Calculated properties

formula & symmetry & system & theory & remark & isotropic ²⁷Al hyperfine coupling a [MHz] & axial ²⁷Al hyperfine coupling b (A∥ = a + 2b) [MHz] \\
\hline
α-Al$_2$O$_3$ & R$\bar{3}$c & In at the Al position, charge +1, spin 1/2, about C1 symmetry, nucleus: Al with 6 O at 1.85 to 1.97 Å, 3.23 Å from the atom with the most spin & hybrid DFT (HSE06) & the isotropic part lacks core polarization & -7.00 & 0.60 \\
2H-AlN & - & B–vacancy defect pair (B$_{Al}$–Vac$_{Al}$), charge -2, spin 1/2, about C1 symmetry, nucleus: Al with 4 N at 1.88 to 1.94 Å, 1.94 Å from the atom with the most spin & DD-PBE0 on HSE06 geometries & the isotropic part lacks core polarization & -28.8 & 0.79 \\